Simulation summary

chlorine-passivated Si0.5Ge0.5(100)-2×1 surface with a single Cl bonded to every dimer atom, etch step (*Ge)SiCl3 → *GeCl + SiCl2(g) (SiCl2 leaving; once the site has reacted with 2 HCl), at the Si initially coordinated to three Cl (2.03, 2.03, 2.04 Å) and one Ge (2.43 Å), cleavage of its 2.03 and 2.43 Å bonds, 1.22 nm² surface cell by r²SCAN+rVV10 (remark: this method missed its lab check on desorption; includes the strain of a crowded layer; may include the relief of strain in an etched pit; one random arrangement of the alloy) -> energy of reaction to form the isolated products 1.90 eV, energy required to desorb the volatile reaction product 0.41 eV
OH-terminated 4H-SiC(0001) (one OH per surface Si atom), reaction O-H* + HfCl4 → O-HfCl3* + HCl, lateral cell area: 0.98 nm² by ωB97M-V//r²SCAN+rVV10 (remark: not checked against measurements; on the hexagonally stacked one of this polytype's two terraces) -> reaction energy from the separated reactants to the adsorbed products -1.57 eV, ΔE_rxn (separated reactants → separated products) -1.20 eV, energy cost of desorbing the volatile by-product 0.37 eV
the reaction COH* → CO* + H* on Ru(10-11) by r²SCAN+rVV10//rev-vdW-DF2 (remark: not checked against measurements) -> ΔE of reaction with adsorbates at infinite separation -0.64 eV
reaction Me-amd* → CH3NC(CH3)NCH2* + H* on Ir(111), Me-amd: N,N'-dimethylacetamidinate by RPBE//rev-vdW-DF2 (remark: not checked against measurements) -> ΔE of reaction with adsorbates at infinite separation -0.11 eV
clean Co(0001) surface, reaction Ru(EtCp)2 → C14H17Ru* + H* (by C-H scission; Ru(EtCp)2 = bis(ethylcyclopentadienyl)ruthenium) at a full inhibitor layer of ethanol (bound by EtOH → C2H5O* + ½ H2; 5.4 per nm²), less one molecule per cell,, lateral cell area: 1.47 nm² by rev-vdW-DF2//r²SCAN+rVV10 (remark: not checked against measurements; the reference layer relaxed to a lower form) -> reaction energy from the separated reactants to the adsorbed products 0.30 eV
the reaction AlH(CH3)I* → AlHI* + CH3* on Al-terminated Al3Ta(110) by optB88-vdW//rev-vdW-DF2 (remark: this method puts whole depositions too far uphill) -> ΔE of reaction with adsorbates at infinite separation 0.67 eV
reaction H2* → 2 H* on Al/Sc-terminated Al3Sc(111) precovered with 13.8 N per nm², simulation cell of 1.16 nm² in the surface plane by RPBE//rev-vdW-DF2 (remark: not checked against measurements; the surface itself rearranges; the layer rearranges into a lower form than its reference; the layer is metastable) -> ΔE of reaction with adsorbates at infinite separation -1.21 eV
wurtzite CoO(0001) with 5.7 bridging OH per nm² (a model of cobalt's native oxide), reaction O-H* + HfCl4 → O-HfCl3* + HCl at a full inhibitor layer of aniline (bound by aniline + OH* → C6H6N* + H2O; 3.6 per nm²), 1.40 nm² cell by HSE06-D3(BJ)//r²SCAN+rVV10 (remark: not checked against measurements) -> ΔE_rxn (separated reactants → separated products) -1.59 eV
clean W(110) surface, reaction Mo(CO)6 → Mo(CO)5* + CO* at a full inhibitor layer of butyltrihydroxysilane (bound by Si(nBu)(OH)3 → SiC4H11O3* + ½ H2; 5.4 per nm²), less one molecule per cell,, lateral cell area: 1.48 nm² by r²SCAN+rVV10 (remark: not checked against measurements; other bonds change too; the inhibitors move aside, over an unknown barrier; the reference layer relaxed to a lower form) -> reaction energy from the separated reactants to the adsorbed products 0.33 eV
the reaction AlH(CH3)2I* → AlH(CH3)2* + I* on Al-terminated Al3Ti(110) by rev-vdW-DF2 (remark: this method puts whole depositions too far uphill; a bond is so stretched that an adsorbate may be little more than its pieces) -> ΔE of reaction with adsorbates at infinite separation 0.02 eV
reaction Rh(cod)(Cp)* → Rh(cyclo[CCHCHCHCH])(cod)* + H* on Rh(211), cod: 1,5-cyclooctadiene by RPBE//rev-vdW-DF2 (remark: this method puts whole depositions too far uphill) -> ΔE of reaction with adsorbates at infinite separation -1.47 eV
reaction Ti(C6H6)* → Ti(cyclo[CCHCHCHCHCH])* + H* on N/Ti-terminated TiN(100) by rev-vdW-DF2 (remark: this method puts whole depositions too far uphill) -> ΔE of reaction with adsorbates at infinite separation 1.08 eV
surface reaction MoO2Cl2(ads) + Si(ads) → MoO2Cl(ads) + SiCl(ads) on Mo(110) by r²SCAN+rVV10//rev-vdW-DF2 (remark: this method puts whole depositions too far uphill) -> ΔE of reaction with adsorbates at infinite separation 0.49 eV
amorphous SiO2 (OH/Si = 1/6, modeled as Si36O75H6), reaction Si-OH + H2 → Si-H + H2O of one molecule with one Si-OH bond, at a representative 1.62 Å Si–O bond, with the attacked Si coordinated by 4 O, and the leaving O by 1 H and 1 Si at 124° to that bond by PBE0-D3(BJ) on r²SCAN+rVV10 geometries (remark: the same calculation in r2SCAN+rVV10 missed its lab check on reaction energies; the glass is a bond-switching model) -> net reaction energy (zero at infinitely separated molecule and glass, byproduct evolved as free gas, exothermic negative) 1.04 eV
Rh(CH2CHCH2)3* dissociation to Rh(CH2CHCH2)2(CH2CHCH)* + H* on the RhAl(110) surface exposing both Al and Rh by r²SCAN+rVV10//rev-vdW-DF2 (remark: this method puts whole depositions too far uphill) -> ΔE of reaction with adsorbates at infinite separation -1.82 eV
CH2C* → CHC* + H* on the Si-terminated C54-TiSi2(111) surface by rev-vdW-DF2 (remark: not checked against measurements) -> ΔE of reaction with adsorbates at infinite separation 0.28 eV
Si(100)-(2×1):Cl with one Cl on each dimer atom, etch step (*Ge)2(*GeCl)SiCl → the surface without it + SiCl2(g) (SiCl2 leaving, with its neighbour's Cl; Ge in place of three of the site's Si neighbours), lateral cell area of 1.18 nm² by rev-vdW-DF2//r²SCAN+rVV10 (remark: r2SCAN+rVV10 missed its lab check on desorption; for the first to leave a perfect terrace) -> overall reaction energy to the desorbed products 3.50 eV, energy of the desorbed gaseous product relative to its adsorbed state 0.53 eV
OH-terminated amorphous HfO2 (6.7 OH nm⁻²), reaction Ru(tmm)(CO)3 → Ru(tmm)(CO)2* + CO (Ru(tmm)(CO)3 = tricarbonyl(trimethylenemethane)ruthenium) at a full inhibitor layer of aniline (bound by aniline + OH* → C6H6N* + H2O; 4.2 per nm²), less one molecule per cell,, lateral cell area: 1.19 nm² by ωB97M-V//r²SCAN+rVV10 (remark: not checked against measurements; one patch of a glass that a learned potential made) -> ΔE_rxn (separated reactants → separated products) 1.23 eV
the reaction SiO* → O* + Si* on Si-terminated MnP-type RhSi(011) (axes b < a < c) by r²SCAN+rVV10//rev-vdW-DF2 (remark: not checked against measurements) -> ΔE of reaction with adsorbates at infinite separation 1.33 eV
β-Si3N4(0001) surface with 6.0 NH2/nm² and 6.0 NH/nm², reaction N-SiH2Cl* + NH2 → N-SiHCl* + NH3 (hydrogen abstraction by a radical; following N-H* + SiH2Cl2 → N-SiH2Cl* + HCl; the grafted Si is bonded to one NH of the surface), periodic cell with a 1.50 nm² cross section by HSE06-D3(BJ)//r²SCAN+rVV10 with a CCSD(T) cluster correction (remark: not checked against measurements) -> ΔE_rxn (separated reactants → separated products) -0.74 eV, energy of the adsorbed products relative to the separated reactants, prior to desorption -0.95 eV, energy change on desorption of the product molecule (adsorbed → gas) 0.21 eV
AlHF* dissociation to AlH* + F* on the CoAl(110) surface exposing both Al and Co by rev-vdW-DF2 (remark: this method puts whole depositions too far uphill) -> ΔE of reaction with adsorbates at infinite separation 1.44 eV
CH3CH(a) → CH3(a) + CH(a), NiAl(110), Al/Ni termination by RPBE//rev-vdW-DF2 (remark: not checked against measurements) -> ΔE of reaction with adsorbates at infinite separation 0.18 eV
methylated amorphous SiO2 (a model of SiOCH), with 2.8 Si-CH3 and 1.4 OH per nm², reaction O-H* + MoOF4 → O-MoOF3* + HF, 1.45 nm² cell by ωB97M-V//r²SCAN+rVV10 (remark: not checked against measurements; one patch of a glass that a learned potential made; the slab may have a lower form) -> reaction energy from the separated reactants to the adsorbed products -0.56 eV, ΔE_rxn (separated reactants → separated products) -0.06 eV, energy cost of desorbing the volatile by-product 0.51 eV
otherwise H-terminated Ge(110), reaction SiH2Cl* + H* → SiH2* + HCl(g) (elimination from an adsorbed fragment; the group's Cl leaves with the other site's H) at two bonded surface atoms (Ge-SiH2Cl and Ge-H), 1.36 nm² slab cell by rev-vdW-DF2//r²SCAN+rVV10 (remark: not checked against measurements) -> ΔE_rxn (separated products, best site found) 2.28 eV
reaction Ti(CH2)* → Ti* + CH2* on Si-terminated TiSi(210) (axes b < c < a) by optB88-vdW//rev-vdW-DF2 (remark: this method puts whole depositions too far uphill) -> ΔE of reaction with adsorbates at infinite separation 0.34 eV
decomposition of adsorbed SiCl to Cl and Si adatoms over cobalt/silicon-terminated CoSi(100) by r²SCAN+rVV10//rev-vdW-DF2 (remark: not checked against measurements; the slab's lower magnetic state isn't used) -> ΔE of reaction with adsorbates at infinite separation -0.03 eV
reaction TaI5* + SiI3* → TaI4* + SiI4* on the Si-terminated TaSi2(10-12) surface by r²SCAN+rVV10//rev-vdW-DF2 (remark: this method puts whole depositions too far uphill) -> ΔE of reaction with adsorbates at infinite separation 0.29 eV
the reaction Si2H6* → 2 SiH3* on Si-terminated NiSi2(111) precovered with 3.3 acac per nm², 1.54 nm² cell, acac: acetylacetonate by RPBE//rev-vdW-DF2 (remark: not checked against measurements) -> ΔE of reaction with adsorbates at infinite separation 0.25 eV
MoO2Br2* + SiCl3* → MoO2Br* + SiBrCl3* step on the (112) surface of tetragonal MoSi2 with Si termination by RPBE//rev-vdW-DF2 (remark: this method puts whole depositions too far uphill; the surface itself rearranges) -> ΔE of reaction with adsorbates at infinite separation 0.09 eV
elementary step SiICH2CHCH2* → SiCH2CHCH2* + I* on the Ni-terminated (100) surface of δ-Ni2Si (axes b < a < c) by rev-vdW-DF2 (remark: not checked against measurements) -> ΔE of reaction with adsorbates at infinite separation -0.55 eV
dissociation of adsorbed Cu(CH3C(O)CHC(CH2)O)(P(CH3)3) into Cu(P(CH3)3)* and CH3C(O)CHC(CH2)O* on Cu(111) by r²SCAN+rVV10//rev-vdW-DF2 (remark: this method puts whole depositions too far uphill) -> ΔE of reaction with adsorbates at infinite separation 0.40 eV
hydrogenated amorphous silicon carbonitride (SiCN:H) with 39% H (modelled as Si36N22C28H54), reaction Si-C + HBr → Si-Br + H-C of one molecule with one Si-C bond, at one 1.89 Å bond picked as typical, with the attacked Si bonded to 3 N and 1 C, and the leaving C to 2 H and 2 Si at angles of 107°, 110° and 115° to the bond by r²SCAN on r²SCAN+rVV10 geometries (remark: the same calculation in r2SCAN+rVV10 missed its lab check on reaction energies; the glass is a bond-switching model; the molecule splits at another bond first) -> product-state energy with the free molecule plus empty glass as the zero of energy (negative = more stable) 1.04 eV